DFT results

We ran r²SCAN+rVV10 on Rb5As2I2 (space group Cmce) and found that its DOS at the Fermi level (SOC included) is 0.60 per eV per atom.
When Mn2TaSe4 (space group P-1) is calculated with r²SCAN, the DOS at the Fermi level (SOC included) is 0.06 per eV per atom.
When LaPt₃P (space group P4mm, no. 99) is calculated with r²SCAN, the DOS at the Fermi level (SOC included) is 0.57 per eV per atom and the cohesion energy calculated with SO coupling is 5.64 eV per atom.
When Sc10C3Bi4 (space group I4/mmm) is calculated with r²SCAN, the DOS at the Fermi level (SOC included) is 0.68 per eV per atom.
When MnPd₁₅Sn₄ (space group P4/mmm, no. 123) is calculated with r²SCAN, the DOS at the Fermi level (SOC included) is 0.43 per eV per atom.
We ran r²SCAN on Ba₄HfNb₉O₁₈ (space group P4/mmm, no. 123) and found that its DOS at the Fermi level (SOC included) is 0.14 per eV per atom.
When ordered Hf₀.₅Ti₀.₅Mo₂ (space group F4̄3m, no. 216) is calculated with r²SCAN, the DOS at the Fermi level (SOC included) is 0.50 per eV per atom.
When HoAu4 (space group I4/m) is calculated with r²SCAN, the DOS at the Fermi level (SOC included) is 0.29 per eV per atom.
When Mn2RhAu (space group Pmmm) is calculated with r²SCAN, the DOS at the Fermi level (SOC included) is 0.13 per eV per atom.
We ran r²SCAN on Sr₂Zn₃AlSn₄ (space group P4̄m2, no. 115) and found that its DOS at the Fermi level (SOC included) is 0.19 per eV per atom.
We ran r²SCAN+rVV10 on La₈Sb₅Te (space group I4̄, no. 82) and found that its DOS at the Fermi level (SOC included) is 1.06 per eV per atom.
When Ti₂TaMo₃ (space group Cmmm, no. 65) is calculated with r²SCAN, the DOS at the Fermi level (SOC included) is 1.52 per eV per atom.
When K₂PaU₃O₁₂ (space group R3̄m, no. 166) is calculated with r²SCAN, the DOS at the Fermi level (SOC included) is 0.47 per eV per atom.
When VWMo₂ (space group P4/mmm, no. 123) is calculated with r²SCAN, the DOS at the Fermi level (SOC included) is 0.42 per eV per atom.
We ran r²SCAN on HfZrTiRh (space group Imm2) and found that its DOS at the Fermi level (SOC included) is 0.77 per eV per atom and its cohesion energy calculated with SO coupling is 5.82 eV per atom.
We ran r²SCAN on CuNi₃Pd₂Te₈ (space group R3m, no. 160) and found that its DOS at the Fermi level (SOC included) is 0.56 per eV per atom.
When Rh₃Bi₁₄ (space group Fddd, no. 70) is calculated with r²SCAN+rVV10, the DOS at the Fermi level (SOC included) is 0.44 per eV per atom.
When Pt₃Ag₃Au (space group P6₃/m, no. 176) is calculated with r²SCAN, the DOS at the Fermi level (SOC included) is 0.48 per eV per atom.
When UZrS3 (space group Pnma) is calculated with r²SCAN, the DOS at the Fermi level (SOC included) is 0.46 per eV per atom.
We ran r²SCAN on Ca₂PtZn (space group Amm2, no. 38) and found that its DOS at the Fermi level (SOC included) is 0.55 per eV per atom and its cohesion energy calculated with SO coupling is 3.37 eV per atom.
We ran r²SCAN+rVV10 on TaNiTe₂ (space group P2₁/c, no. 14) and found that its DOS at the Fermi level (SOC included) is 0.44 per eV per atom.
We ran r²SCAN on Li4Ir2ZnGe (space group P-4m2) and found that its DOS at the Fermi level (SOC included) is 0.29 per eV per atom.
We ran r²SCAN on LaMgAuSi2 (space group I-4m2) and found that its DOS at the Fermi level (SOC included) is 0.28 per eV per atom.
We ran r²SCAN+rVV10 on Rb₂Al₂Sb₃ (space group C2/m, no. 12) and found that its DOS at the Fermi level (SOC included) is 0.22 per eV per atom.
We ran r²SCAN+rVV10 on La₆Bi₂AsSe₃ (space group C2/m, no. 12) and found that its DOS at the Fermi level (SOC included) is 0.41 per eV per atom.
We ran r²SCAN on La₂Mg₃Sn₂ (space group C2/m, no. 12) and found that its DOS at the Fermi level (SOC included) is 0.65 per eV per atom.
We ran r²SCAN on Hf₃Co₂Ir (space group Cmmm, no. 65) and found that its DOS at the Fermi level (SOC included) is 0.46 per eV per atom and its cohesion energy calculated with SO coupling is 6.26 eV per atom.
When Sr₃Pt₂Au (space group Cmmm, no. 65) is calculated with r²SCAN, the DOS at the Fermi level (SOC included) is 0.35 per eV per atom.
When Sn₄TeSe₂S (space group P2/m, no. 10) is calculated with r²SCAN+rVV10, the DOS at the Fermi level (SOC included) is 0.02 per eV per atom.
We ran r²SCAN+rVV10 on CsPd₂Bi (space group Pmmn, no. 59) and found that its DOS at the Fermi level (SOC included) is 0.47 per eV per atom.
We ran r²SCAN on Sc₄Ir₂In₅ (space group P2/m, no. 10) and found that its DOS at the Fermi level (SOC included) is 0.52 per eV per atom.
When Ca2RhPtN (space group P4/mmm) is calculated with r²SCAN, the DOS at the Fermi level (SOC included) is 0.43 per eV per atom and the cohesion energy calculated with SO coupling is 4.60 eV per atom.